{"formula": "ordered Zr0.5Ti0.5SSe", "sg": "P3m1", "xc": "r²SCAN+D3(BJ)-ATM", "theoretical maximum gap around the Fermi energy [eV]": 0.340, "theoretical energy of the lowest unoccupied state relative to the highest occupied state [eV]": 0.340}
{"formula": "In2CTe", "sg": "R3m", "case": "(11-20) surface, 8.0 Å film", "xc": "PBE+D4", "theoretical bandgap energy [eV]": 0.6}
{"formula": "TaNb5N6 (tantalum niobium nitride)", "sg": "P-62m", "case": "(10-10) surface, film thickness 4.4 Å", "xc": "DFT (r2SCAN)", "theoretical bandgap energy [eV]": 0.0}
{"formula": "Y3ThN4 (yttrium thorium nitride)", "sg": "Pm-3m", "xc": "PET-MAD-S 1.6 (machine-learned potential)", "volume [A^3/atom]": 15}
{"formula": "rucklidgeite (PbBi2Te4)", "sg": "R-3m", "case": "isolated sheet, 2L", "xc": "rev-vdW-DF2", "electron affinity χ [eV]": 4.6}
{"formula": "SnSb (tin antimonide)", "sg": "I-4m2", "case": "(100) surface, film thickness 9.1 Å", "xc": "optB88-vdW", "γ_surf [J m⁻²]": 0.5}
{"formula": "Ti3MoN2 (titanium molybdenum nitride)", "sg": "Imm2", "case": "(010) surface, film thickness 6.2 Å", "xc": "DFT-PBEsol", "mean density of states in a window of roughly ±0.2 eV centred on E_F [states/eV per atom]": 1.000}
{"formula": "InSb (indium(III) antimonide)", "case": "slab model of the (110) surface, thickness of about 9 Å, with substitution of the outermost Sb by As", "xc": "DFT-PBE", "avg. NN distance r_NN [Å]": 2.744, "thickness excluding van der Waals radii [Å]": 7.143, "substituent–host nearest-neighbor distance in the film [Å]": 2.687}
{"formula": "AlCl3 (aluminium chloride)", "sg": "C2/m", "case": "isolated sheet, 2L", "xc": "r²SCAN+D4", "cleaving energy [J m⁻²]": 0.2}
{"formula": "wurtzite beryllia (10-10)", "sg": "P63mc", "case": "film thickness 11.7 Å", "xc": "PW91", "remark": "doubtful: it includes the strain energy of another functional's geometry", "γ_surf [J m⁻²]": 1.4}
{"formula": "ordered Ge0.25Si0.75O2", "sg": "C2/m", "case": "B-for-Si substitution (B_{Si}) (site 2 of 2), 1 out of 9", "xc": "DFT-PBEsol", "remark": "doubtful", "total spin magnetic moment of the cell [Bohr magnetons]": 0.469, "maximum spin magnetic moment on a single atom [Bohr magnetons]": 0.129}
{"formula": "Sc2GaAlS6", "sg": "R3", "xc": "PW91", "electron effective mass m* [m0]": 0.69}
{"formula": "SnSi2C3", "sg": "Cmc21", "xc": "DFT (r2SCAN)", "formation energy [eV atom⁻¹]": 0.0}
{"formula": "TiPdSi2 (titanium palladium silicide)", "sg": "Pmn21", "xc": "PET-OMAD-S (machine-learned potential)", "remark": "without LO-TO splitting", "highest Γ-point phonon frequency [cm⁻¹]": 393}
{"formula": "Na6ZnGa2", "sg": "C2/m", "xc": "DFT-PBEsol", "mean density of states in a window of roughly ±0.4 eV centred on E_F [states/eV per atom]": 0.429}
{"formula": "ordered Rb0.5K0.5Br", "sg": "P4/mmm", "xc": "DFT-PBE", "bulk modulus B [GPa]": 15}